DFT results

Q: What does DFT-PBEsol give for O3Pb2 in P21/c?
A: The calculated Eg is 1.11 eV.

Q: What does hybrid DFT (HSE06) give for GaK3S3 in P21/c?
A: The calculated Eg is 3.91 eV.

Task: estimate the DD-RSH-CAM with spin-orbit coupling result for AlCd2CuS4 in I-4.
Answer: calculated Eg 2.97 eV

Q: What does hybrid DFT (HSE06) give for Ag3LaS3 in R-3?
A: The calculated Eg is 2.28 eV.